Computed values

lead diselenide (space group I4/mcm), manganese-on-lead substitution, site fraction 1/8
functional: r2SCAN meta-GGA
energy of substitution: 0.24 eV

Mo3Nb2Ti (space group Cmm2), neutral missing niobium atom (next to 10 Nb and 4 Ti), 24-atom simulation cell, with respect to the elemental phases
functional: r2SCAN meta-GGA
formation energy E_f: 2.79 eV

(110) GaCa2Sr surface (space group P4/mmm), thickness t = 7.9 Å
functional: DFT (PBEsol)
density of states within about 0.2 eV of the Fermi energy: 0.959 states/eV per atom

CuFeSb, (11-20) film, about 8 Å thick, with Ag for the outermost Cu
functional: r2SCAN meta-GGA
density of states within about 0.2 eV of the Fermi energy: 0.456 states/eV per atom
spin polarisation near the Fermi level: -15.15 %
maximum site-projected spin moment: 3.041 Bohr magnetons

Mo6TlS8 (space group R-3), Se substituting for S (3-fold site), 1 in 16
functional: r2SCAN meta-GGA
energy of substitution: 0.54 eV

Ir5Ti4Sc (space group P4/mmm)
functional: DFT (PBEsol)
remark: without LO-TO splitting
highest-frequency Γ mode without LO–TO splitting: 317 cm^-1

Ti3Sn2N5 (space group C2/m), (100) surface, 20.0 Å film
functional: r2SCAN meta-GGA
remark: doubtful: it includes the strain energy of another functional's geometry
E_surf: -1.65 J/m²

CuPd2Mg (space group Fm-3m)
functional: r2SCAN meta-GGA
unit cell dimension a: 6.104 angstrom
volumetric mass density: 8.783 g/cm^3
average nearest-neighbor distance: 2.643 angstrom
min. internuclear distance: 2.643 angstrom

Ga6Au3Sr2 (space group P31m)
functional: HSE06 hybrid DFT
density of states within about 0.4 eV of the Fermi energy: 0.352 states/eV per atom

Sc5As4Se (space group Immm)
functional: DFT (PBEsol)
density of states within about 0.4 eV of the Fermi energy: 0.228 states/eV per atom

Sc8C2N3 (space group C2/m), silicon-on-carbon substitution, site fraction 1/4
functional: HSE06 hybrid DFT
remark: doubtful: the average over energy may be far from the value at the Fermi level itself, and can even change the other way
density of states within about 0.4 eV of the Fermi energy: 0.297 states/eV per atom

Ni3SrSi2 (space group P6_3/mmc), neutral missing strontium atom, supercell of 36 atoms
functional: mBEEF
density of states within about 0.4 eV of the Fermi energy: 0.463 states/eV per atom

ilmenite-type calcium stannate, niobium-on-tin substitution, site fraction 1/8
functional: DFT (PBEsol)
remark: doubtful: the cell isn't fully relaxed
total spin magnetic moment of the cell: 0.481 Bohr magnetons
maximum site-projected spin moment: 0.156 Bohr magnetons

Sc2TiRh5B2 (space group P4/mbm), Hf substituting for Sc, 1 in 8
functional: HSE06 hybrid DFT
density of states within about 0.4 eV of the Fermi energy: 0.196 states/eV per atom

AgMgCsS2 (space group Cmme)
functional: r2SCAN-L
formation energy: -1.17 eV/atom

mercury chromium selenide (space group I4_1/amd), aluminum-on-mercury substitution, site fraction 1/4
functional: HSE06 hybrid DFT
energy of substitution: -0.88 eV

Sc2In2GaN5 (space group R3m)
functional: r2SCAN meta-GGA
unit cell dimension a: 3.204 angstrom
unit-cell edge length c: 38.94 angstrom

YRhAl5 (space group P4/mmm)
functional: DFT (PBEsol)
density of states within about 0.4 eV of the Fermi energy: 0.281 states/eV per atom
G_Hill: 67.38 GPa
VRH-averaged elastic modulus E: 165.5 GPa
C11: 195.1 GPa
C12: 47.63 GPa
C13: 55.86 GPa

TiHfGe (space group I4/mmm)
functional: r2SCAN+SOC
theoretical E_gap: 0.00 eV

HfSe2 (space group Pca21)
functional: MS0
remark: doubtful: it includes the strain energy of another functional's geometry
formation energy: -1.19 eV/atom

AlScGe (space group Cmcm)
functional: PET-MAD-S 1.6 (machine-learned potential)
volume: 17.9 A^3/atom

InSc2Y3N6 (space group Cm), oxygen-on-nitrogen substitution (next to 2 In, 3 Sc and 1 Y), site fraction 1/12
functional: SevenNet-0+D3(BJ) (machine-learned potential)
energy of substitution: -2.59 eV

HfCu2Rb2Te4 (space group C222), antimony-on-tellurium substitution, site fraction 1/16
functional: HSE06 hybrid DFT
unit cell dimension a: 6.275 angstrom
unit-cell parameter b: 14.95 angstrom
unit-cell edge length c: 6.274 angstrom
average of the 3 shortest interatomic distances from the doping site: 2.678 angstrom
ΔV_atom/V_atom: -0.043 %

AgCuAl2Se4 (space group Amm2)
functional: r2SCAN meta-GGA
hole effective mass (harmonic mean over directions): 0.502 m₀
G_Hill: 21.74 GPa
VRH-averaged elastic modulus E: 58.72 GPa
Poisson's ratio from the Hill-averaged bulk and shear moduli: 0.350
polycrystalline longitudinal sound velocity: 4.403 km/s
polycrystalline shear wave velocity: 2.113 km/s